## AsH3 on NH2/H-terminated Si(100)-(2×1), one of each per dimer, with the NH2 groups all on one side of the dimer row, intact molecule, surface coverage 0.85 nm^-2
RPBE-D3//r²SCAN+rVV10 results
remark: not checked against measurements
adsorption energy (negative if bound): -0.20 eV

## HfCl4 on substrate-free monolayer h-BN, intact molecule, surface coverage 0.74 nm^-2
CCSD(T)-corrected RPA+rSE//r²SCAN+rVV10 results
remark: not checked against measurements
adsorption energy (negative if bound): -0.39 eV

## CH3OH on Mo(110) with 2.7 preadsorbed CH2CHCH2 per nm², lateral cell area: 1.12 nm²
r²SCAN+rVV10//rev-vdW-DF2 results
remark: the same calculation in rev-vdW-DF2 missed its lab check on clean surfaces
adsorption energy (negative if bound): -0.76 eV
change in adsorption energy from the clean surface (positive if weaker): 0.21 eV

## InCl3-adsorbed hydroxylated m-ZrO2 (-111) surface, 4.5 bridging OH groups/nm², intact molecule, surface coverage 0.75 nm^-2
r²SCAN+rVV10 results
remark: not checked against measurements; counts from the monomer, though the vapour can be largely dimers; a bond of the surface opens
adsorption energy (negative if bound): -3.12 eV

## ClF3 adsorbed on a bare MgO(100) slab, intact molecule, surface coverage 0.71 nm^-2
RPBE-D3//r²SCAN+rVV10 results
remark: not checked against measurements; at best metastable, as a reacted form is lower in r2SCAN+rVV10
adsorption energy (negative if bound): -1.65 eV

## AlH2Cl(ads) on Al3Ta(110) with Al termination
rev-vdW-DF2 results
remark: this method missed its lab check
adsorption energy (negative if bound): -2.11 eV
formation energy (against Al(s), HCl(g) and H2(g)): -2.29 eV

## chd adsorbed on Rh(211), chd: 1,3-cyclohexadiene
r²SCAN+rVV10//rev-vdW-DF2 results
remark: the same calculation in rev-vdW-DF2 missed its lab check; the slab's lower magnetic state isn't used
adsorption energy (negative if bound): -3.33 eV
formation energy (against CH4(g) and H2(g)): 4.07 eV

## SiHBr3 on Si-terminated hexagonal MoSi2(10-11)
rev-vdW-DF2 results
remark: this method missed its lab check
adsorption energy (negative if bound): -0.51 eV
formation energy (against HBr(g), SiH4(g) and H2(g)): -2.81 eV

## CH2F2 on F-terminated monoclinic HfO2(-111), 18.3 F per nm², intact molecule, surface coverage 0.76 nm^-2
RPBE-D3//r²SCAN+rVV10 results
remark: not checked against measurements; the surface is metastable, as it has a lower form
adsorption energy (negative if bound): -0.11 eV

## NH3(ads) on a-Ta2O5, OH site density 4.7 /nm², intact molecule, surface coverage 0.79 nm^-2
RPBE-D3//r²SCAN+rVV10 results
remark: not checked against measurements; one small patch, and a learned potential made the glass; the surface is metastable, as it has a lower form
adsorption energy (negative if bound): -0.96 eV

## TiI4 adsorbed at the fluorinated (0001) face of α-Al2O3, 15.3 bridging F per square nanometre, intact molecule, surface coverage 0.73 nm^-2
ωB97M-V//r²SCAN+rVV10 results
remark: not checked against measurements
adsorption energy (negative if bound): -0.51 eV

## PH3 adsorbate on Si-terminated RhSi(011) with the MnP structure (lattice axes b < a < c)
r²SCAN+rVV10//rev-vdW-DF2 results
remark: the same calculation in rev-vdW-DF2 missed its lab check
adsorption energy (negative if bound): -1.24 eV

## NH3/wz-ZnO(10-10), hydroxylated (terminal OH: 3.0 nm⁻², bridging OH: 3.0 nm⁻², H2O: 3.0 nm⁻²), intact molecule, surface coverage 0.75 nm^-2
RPA+rSE@PBEsol//r²SCAN+rVV10 results
remark: not checked against measurements
adsorption energy (negative if bound): -0.48 eV

## AlCl3 adsorbate on NH2/NH-terminated β-Si3N4(0001) (6.0 NH2 nm⁻², 6.0 NH nm⁻²), intact molecule, surface coverage 0.67 nm^-2
ωB97M-V//r²SCAN+rVV10 results
remark: not checked against measurements; counts from the monomer, though the vapour can be largely dimers
adsorption energy (negative if bound): -2.38 eV

## H2O/W(110), clean surface, intact molecule, surface coverage 0.88 nm^-2
rev-vdW-DF2 results
remark: the same calculation in r2SCAN+rVV10 missed its lab check
adsorption energy (negative if bound): -0.72 eV

## bis(1-dimethylamino-2-methyl-2-propoxo)germanium adsorbed on bare Cu(111), intact molecule, surface coverage 0.67 nm^-2
vdW-DF2 results
remark: the same calculation in r2SCAN+rVV10 missed its lab check
adsorption energy (negative if bound): -1.03 eV

## H2O adsorbed on a bare GaAs(110) slab, intact molecule, surface coverage 0.74 nm^-2
r²SCAN+rVV10 results
remark: this method missed its lab check
adsorption energy (negative if bound): -0.97 eV

## H2/Ir(111), clean surface, intact molecule, surface coverage 0.98 nm^-2
vdW-DF2 results
remark: the same calculation in r2SCAN+rVV10 missed its lab check; at best metastable, as a reacted form is lower in r2SCAN+rVV10
adsorption energy (negative if bound): -0.05 eV

## TiCl4 adsorbed on AlN(10-10) with one NH2 on each top Al and one H on each top N, intact molecule, surface coverage 1.08 nm^-2
RPBE-D3//r²SCAN+rVV10 results
remark: not checked against measurements
adsorption energy (negative if bound): -1.62 eV

## atomic H adsorbed on bare rutile SnO2(110), coverage 0.78 per nm²
rev-vdW-DF2//r²SCAN+rVV10 results
remark: not checked against measurements; a self-trapped state could be lower; the gap nearly closes, so it's sensitive to the cell and method; depends on the slab's thickness
adsorption energy (negative if bound): -3.90 eV
adsorption energy (against half a free H2 molecule): -1.47 eV

## SiH3Cl adsorbed on Ru(0001), with a quarter layer of O in hcp hollows (2×2), coverage 0.99 per nm², intact
vdW-DF2 results
remark: not checked against measurements; at best metastable, as a reacted form is lower in r2SCAN+rVV10
adsorption energy (negative if bound): -0.49 eV

## O/monolayer WS2 (freestanding), adsorbate density 0.72 nm^-2
RPBE-D3//r²SCAN+rVV10 results
remark: not checked against measurements
adsorption energy (negative if bound): -3.23 eV
adsorption energy (against half a free O2 molecule): -0.33 eV

## cyclo[CH(CH2CH3)CH2CH2CH2CH2]* on Al/Ni-terminated NiAl(110)
RPBE//rev-vdW-DF2 results
remark: the same calculation in rev-vdW-DF2 missed its lab check
adsorption energy (negative if bound): 0.33 eV
formation energy (against CH4(g) and H2(g)): 6.00 eV

## H2O2 adsorbed on Si0.5Ge0.5(100)-(2×1), with one Cl on each dimer atom, coverage 0.82 per nm², intact
HSE06-D3//r²SCAN+rVV10 results
remark: not checked against measurements; one random arrangement of the alloy; at best metastable, as a reacted form is lower in r2SCAN+rVV10
adsorption energy (negative if bound): -0.23 eV

## SiMe3(OEt) adsorbed on hydroxylated anatase TiO2(001), with 4.7 terminal OH per nm², intact molecule, surface coverage 0.78 nm^-2
rev-vdW-DF2//r²SCAN+rVV10 results
remark: not checked against measurements; the real surface's reconstruction is left out
adsorption energy (negative if bound): -0.84 eV

## MoCl5 adsorbate on the (101) surface of α-cristobalite SiO2 with a single silanol coverage of 4.9 per nm², intact molecule, surface coverage 0.61 nm^-2
r²SCAN+rVV10 results
remark: this method missed its lab check
adsorption energy (negative if bound): -0.98 eV

## MoOBr3 adsorbed on Mo/N-terminated β-Mo2N(001)
RPBE//rev-vdW-DF2 results
remark: the same calculation in rev-vdW-DF2 missed its lab check
adsorption energy (negative if bound): -3.60 eV
formation energy (against Mo(s), HBr(g), H2O(g) and H2(g)): -4.51 eV

## H2 adsorbed on Al-terminated θ-CuAl2(001) precovered with 4.8 N(CH3)2 per nm², 1.46 nm² cell
rev-vdW-DF2 results
remark: this method missed its lab check on clean surfaces; the surface itself rearranges; the search may have missed a lower arrangement of the layer
adsorption energy (negative if bound): -0.06 eV
change in adsorption energy from the clean surface (positive if weaker): -0.01 eV

## Mo(C6H6)2 adsorbed on the clean m-WO3(001) surface, intact molecule, surface coverage 0.92 nm^-2
rev-vdW-DF2//r²SCAN+rVV10 results
remark: not checked against measurements; the gap nearly closes, so it's sensitive to the cell and method
adsorption energy (negative if bound): -1.71 eV

## atomic H adsorbed on hydroxylated bixbyite Y2O3(111), with 3.1 bridging OH per nm², adsorbate density 0.52 nm^-2
RPBE-D3//r²SCAN+rVV10 results
remark: not checked against measurements
adsorption energy (negative if bound): -1.36 eV
adsorption energy (against half a free H2 molecule): 0.93 eV

## NH3 adsorption on Ge(100)-2×1 with a single H on each atom of every dimer, intact molecule, surface coverage 0.78 nm^-2
HSE06-D3//r²SCAN+rVV10 results
remark: not checked against measurements
adsorption energy (negative if bound): -0.28 eV

## C6H6 on Al-terminated γ-TiAl(110)
optB88-vdW//rev-vdW-DF2 results
remark: the same calculation in rev-vdW-DF2 missed its lab check
adsorption energy (negative if bound): -0.56 eV
formation energy (against CH4(g) and H2(g)): 5.72 eV